DFT results

| formula | symmetry | case | method | result |
|---|---|---|---|---|
| HfZrS2Te2 | Cm | - | rVV10 | lowest zone-center optical phonon frequency (negative if imaginary) 59.60 cm^-1 |
| tetraarsenic triselenide | R3̄m | at 6 GPa | rVV10 | lowest zone-center optical phonon frequency (negative if imaginary) 48.70 cm^-1 |
| GaInSTe₂ | Cc | -1% biaxial strain in the (001) plane | PBEsol | lowest zone-center optical phonon frequency (negative if imaginary) 35.48 cm^-1 |
| O₈Se₂SnTl₂ | R3̄m | - | PBEsol | lowest zone-center optical phonon frequency (negative if imaginary) -37.81 cm^-1; average electronic part of the relative permittivity 4.467; direction-averaged n(0) 2.114; birefringence n∥ − n⊥ relative to the optic axis -0.008 |
| dimanganese nitride | P6₃/mmc | - | PET-OMat-S (machine-learned potential) | lowest zone-center optical phonon frequency (negative if imaginary) 167.7 cm^-1 |
| Cs₂F₆RbSc | Fm3̄m | - | PBEsol | lowest zone-center optical phonon frequency (negative if imaginary) -56.18 cm^-1; average electronic part of the relative permittivity 2.324; direction-averaged n(0) 1.524; birefringence n∥ − n⊥ relative to the optic axis 0.000 |
| Ag₂Al₂Ga | P3̄m1 | - | PBEsol | lowest zone-center optical phonon frequency (negative if imaginary) 65.34 cm^-1 |
| RbMgCl3 | Pm-3m | +0.5% biaxial strain in the (110) plane | r2SCAN+D4 | lowest zone-center optical phonon frequency (negative if imaginary) 72.88 cm^-1; average electronic part of the relative permittivity 2.712; direction-averaged n(0) 1.647 |